DFT results

When LiBi2MnO6 (R3) is calculated with HSE06 hybrid DFT, the calculated band-gap energy is 1.31 eV.
We ran r2SCAN with spin–orbit coupling on Rb₂GeTeSe₂ (C2/m) and found that its hole-band spin splitting is 0.00 meV, its VB spin-splitting coefficient α is 0.00 eV Å, its conduction-band spin splitting is 0.00 meV and its k-linear conduction-band spin-splitting coefficient is 0.00 eV Å.
When Ca₂Pd₃AuSi₄ (P4̄m2) is calculated with r2SCAN meta-GGA, the ΔEf is -0.74 eV per atom.
When Ti₂Ta₃Mo₄ (P3̄m1) is calculated with r2SCAN meta-GGA, the spectral width of the hyperbolic regime is 0.00 eV and the average imaginary part of the interband relative permittivity (800–2500 nm) is 46.
We ran r2SCAN+rVV10 on CuS₃I (P1) and found that its ΔEf is -0.05 eV per atom.
When CuFe3(PO4)4 (Pm) is calculated with r2SCAN+U, the second-order elastic constant C44 is 48.9 GPa, the second-order elastic constant C55 is 41.9 GPa, the second-order elastic constant C66 is 26.1 GPa, the second-order elastic constant C15 is 1.6 GPa, the second-order elastic constant C25 is 0.3 GPa and the second-order elastic constant C35 is 10.1 GPa.
When LiEuBr4 (I41/a) is calculated with r2SCAN+rVV10, the maximum ρλ over the transport axes is 180 ×10⁻¹⁶ Ω m² and the spin polarization P of the electric current is 99 %.
When C₁₄H₁₂ClN₅ (P1̄) is calculated with HSE06 hybrid DFT, the calculated band-gap energy is 4.19 eV.